Calculated properties

CaPr2Cu4P4 (space group P-3m1) was studied in PBEsol, where its mean linear thermal expansion at 300 K in the full quasi-harmonic approximation by PBEsol equals 12.2 10⁻⁶/K and its share of the other modes' expansion at 300 K that stiffening modes cancel, by PBEsol equals 0.0 %.
Within PBEsol, B2NbNi (space group #62) is found to have a mean linear thermal expansion at 300 K in the full quasi-harmonic approximation by PBEsol of 6.4 10⁻⁶/K and a share of the other modes' expansion at 300 K that stiffening modes cancel, by PBEsol of 0.0 %.